An H on metal at interstitial H (charge -1) in low-density non-crystalline InGaZnO$_4$ (mass density 5.53 g/cm³) was studied in r2SCAN (remark: such values missed their lab check, which had only other elements; a learned potential made the glass; some sites include a lasting rearrangement of the glass; most sites probably have a lower form), where its size of the quadrupole coupling C_Q of ²H (mean over 32 sites) equals 0.058 MHz, its size of the quadrupole coupling C_Q of ²H (lowest of 32 sites) equals 0.028 MHz, its size of the quadrupole coupling C_Q of ²H (highest of 32 sites) equals 0.086 MHz, its scatter (1σ) of the size of the quadrupole coupling C_Q of ²H (over 32 sites) equals 0.017 MHz and its size of the quadrupole coupling C_Q of ²H (mean over the 4 sites where it's bonded to 1 Ga) equals 0.082 MHz.